At the LAK level, Nb3S3Se3Ta (space group Pm) (remark: doubtful: it includes the strain energy of another functional's geometry) shows a mixing enthalpy with respect to Pm Nb4Se3S3 and Pm Ta4Se3S3 of -9.570 meV atom⁻¹. At the LAK level, Ta2Nb2Se3S3 (space group Pm) (remark: doubtful: it includes the strain energy of another functional's geometry) shows a mixing enthalpy with respect to Pm Nb4Se3S3 and Pm Ta4Se3S3 of -9.061 meV atom⁻¹.